Calculated properties

According to harmonic transition-state theory on r2SCAN+rVV10//rev-vdW-DF2, the dissociation of Ir(cyclo[C(CH2)CHCHCHCH])(CHD)* into Ir(CHD)* and cyclo[C(CH2)CHCHCHCH]* on the Ir(100) surface (chd: 1,3-cyclohexadiene) (remark: the same calculation in rev-vdW-DF2 missed its lab check on barriers; the barrier may be far too high, as the path may not begin at the reactant's lowest pose) has a log10 of the backward rate constant in s⁻¹ (300 °C, per site at unit coverages) of -0.2.

According to harmonic transition-state theory on RPBE//rev-vdW-DF2, Si3H8* → SiH3SiHSiH3* + H* over RuSi(110) in the CsCl structure type, Ru/Si-terminated, carrying 3.1 PF3/nm² (surface cell area 0.97 nm²) (remark: an adsorbate has partly split; an adsorbed state may be short-lived) has a log10 of the backward rate constant in s⁻¹ (300 °C, per site at unit coverages) of 8.5.